First-principles data

* Ni1 Sn2 (space group I4/mcm): HSE12s average DOS within approximately ±0.4 eV of the Fermi level 0.327 states/eV per atom
* CoIrPt8 (space group P4/m): r2SCAN+SOC average DOS within approximately ±0.4 eV of the Fermi level 1.100 states/eV per atom, maximum spin magnetic moment on a single atom 2.276 μB, highest atom-resolved orbital moment mL in absolute value 0.046 μB, energy of mixing ΔE_mix (reference states: CoPt4 and IrPt4, both in space group I4/m) -13.75 meV atom⁻¹
* CrN (space group I4/mmm): r²SCAN average DOS within approximately ±0.4 eV of the Fermi level 0.139 states/eV per atom, maximum spin magnetic moment on a single atom 2.656 μB [experimental value: CrN (phase not stated): ordered moment 2.36 μB (for Cr, 4.2 K, low-temperature distorted phase, neutron diffraction)]
* B4 Hf1 V1 (space group Pmmm), superlattice, 1/1 stacking: TPSS average DOS within approximately ±0.4 eV of the Fermi level 0.384 states/eV per atom
* Zn3Pt6CoNi2 (space group C2/m): GAM average DOS within approximately ±0.4 eV of the Fermi level 0.880 states/eV per atom, spin polarisation near the Fermi level -60.24 %, maximum spin magnetic moment on a single atom 2.163 μB
* Rh3Si2 (space group C2/m): GGA-PBEsol average DOS within approximately ±0.4 eV of the Fermi level 0.249 states/eV per atom, highest zone-center phonon frequency of the computed cell 435.1 1/cm
* W2TiMoSe8 (space group Pmm2), +2.25% shear strain between [010] and [100]: r²SCAN average DOS within approximately ±0.4 eV of the Fermi level 0.293 states/eV per atom
* Co1 Cs1 S2 (space group Immm): BEEF-vdW average DOS within approximately ±0.4 eV of the Fermi level 0.944 states/eV per atom, spin polarisation near the Fermi level -8.14 %, maximum spin magnetic moment on a single atom 1.752 μB
* PdSe5 (space group P2/m): HSE average DOS within approximately ±0.4 eV of the Fermi level 0.224 states/eV per atom, highest zone-center phonon frequency of the computed cell 246.8 1/cm
* Y4Fe4B3C (space group I4mm): r2SCAN+rVV10 average DOS within approximately ±0.4 eV of the Fermi level 0.588 states/eV per atom, spin polarisation near the Fermi level -34.71 %, maximum spin magnetic moment on a single atom 1.680 μB, energy of mixing ΔE_mix (reference states: YFeB and YFeC, both in space group P4/nmm) -2.626 meV atom⁻¹
* B8 Lu3 Sc1 (space group P6/mmm), (11-20) biaxial strain, ε = +1%: GGA-PBEsol average DOS within approximately ±0.4 eV of the Fermi level 0.293 states/eV per atom, strain energy per atom 3.136 meV atom⁻¹, average in-plane normal stress (+ tensile, − compressive) 4.632 GPa
* MgScPt (space group P21/m): LDA average DOS within approximately ±0.4 eV of the Fermi level 0.601 states/eV per atom
* Hf2TaTi3N6 (space group R32): r2SCAN+SOC average DOS within approximately ±0.4 eV of the Fermi level 0.353 states/eV per atom
* AlB2 (space group P6/mmm): LAK average DOS within approximately ±0.4 eV of the Fermi level 0.116 states/eV per atom
* Ag2 Ge1 Pb1 Sr1 (space group C2): GGA-PBEsol average DOS within approximately ±0.4 eV of the Fermi level 0.310 states/eV per atom
* Ti4Ta3VMn2 (space group Amm2): r²SCAN average DOS within approximately ±0.4 eV of the Fermi level 1.121 states/eV per atom, highest zone-center phonon frequency of the computed cell 309.4 1/cm
* Cu2 Ge1 S3 (space group P31m): vdW-DF average DOS within approximately ±0.4 eV of the Fermi level 0.392 states/eV per atom
* WMo3 (space group C2/m): rev-vdW-DF2 average DOS within approximately ±0.4 eV of the Fermi level 0.635 states/eV per atom
* NiSi2 (space group Cmce): r²SCAN average DOS within approximately ±0.4 eV of the Fermi level 0.278 states/eV per atom
* Ag1 Ca10 Cu1 (space group I4/mmm): rev-vdW-DF2 average DOS within approximately ±0.4 eV of the Fermi level 1.090 states/eV per atom
* Ge8 Pb3 Sn1 (space group Pmm2), at 1 GPa: r²SCAN average DOS within approximately ±0.4 eV of the Fermi level 0.139 states/eV per atom
* As1 Ni1 Se1 (space group Pmn21): optPBE-vdW average DOS within approximately ±0.4 eV of the Fermi level 0.519 states/eV per atom
* Ba2 Ga3 Si1 (space group P6/mmm): LDA average DOS within approximately ±0.4 eV of the Fermi level 0.485 states/eV per atom
* MnP-type ZrTe: PBEsol+SOC average DOS within approximately ±0.4 eV of the Fermi level 0.481 states/eV per atom